Calculated properties

Y₃InO₆ (Ia3̄, no. 206), element: O by BSE on r²SCAN -> E_CBM − E_peak for the first O K-edge XANES peak (BSE) -1.7 eV, linear dichroism at the O 1s absorption edge 0.00 Mb
alpha-sodium vanadium trioxide, element: O, site: O3 by BSE on r²SCAN -> E_CBM − E_peak for the first O K-edge XANES peak (BSE) 1.9 eV, linear dichroism at the O 1s absorption edge 2.58 Mb